Calculated properties

Task: estimate the Eliashberg theory (on r2SCAN's linear response, with PBEsol's spin-orbit correction) result for BiTe2Se6 (C2/m).
Answer: electron–phonon coupling constant times mean square phonon energy (r2SCAN, including any spin–orbit correction) 81 meV² and r2SCAN logarithmically averaged phonon energy ħω_log, with the spin-orbit coupling correction if any 7.0 meV

Q: What does Eliashberg theory (on r2SCAN's linear response, with PBEsol's spin-orbit correction) give for HfZrP (Pnma)?
A: The electron–phonon coupling constant times mean square phonon energy (r2SCAN, including any spin–orbit correction) is 166 meV² and the r2SCAN logarithmically averaged phonon energy ħω_log, with the spin-orbit coupling correction if any is 15.2 meV.

Task: estimate the r²SCAN result for Y3C2 (P-3m1).
Answer: electron–phonon coupling constant times mean square phonon energy (r2SCAN, including any spin–orbit correction) 190 meV² and Allen–Dynes logarithmic average frequency 23.7 meV

Q: What does r²SCAN give for Ti3GaC2 (P63/mmc)?
A: The electron–phonon coupling constant times mean square phonon energy (r2SCAN, including any spin–orbit correction) is 376 meV² and the Allen–Dynes logarithmic average frequency is 25.7 meV.